Calculated properties

crystal  system  method  remark  Q_Bader of Ta (ground state) [e]  Bader charge on Ta in the core-hole state, including the charge of the hole [e]
uncovered (110) face of tantalum  surface Ta atom (bonded to 10 Ta, and to N of the adsorbate; 0.3 Å above the adsorbate-free surface's top heavy atom; one of 2 alike) beside reacted SiH(NMe2)3 (split into C6H18N3Si (on Ta) and H (on Ta)), coverage 0.81 per nm²  r2SCAN on r2SCAN+rVV10 geometries  other products may be lower  0.32  -0.40